Calculated properties

Calculations on Ba2OI2 (Ibam) with r²SCAN+rVV10 yield a modulus of rigidity of 11 GPa and a Young's modulus of elasticity of 28 GPa.
Calculations on CaTiGeO5 (Cc) with DFT-r2SCAN yield a modulus of rigidity of 38.8 GPa and a Young's modulus of elasticity of 105 GPa.
Calculations on GdCo2B6 (Immm) with DFT-r2SCAN yield a modulus of rigidity of 154.4 GPa.
With DFT-r2SCAN, we obtain for La4O5S (P-3m1) a modulus of rigidity of 47 GPa and a Young's modulus of elasticity of 123 GPa.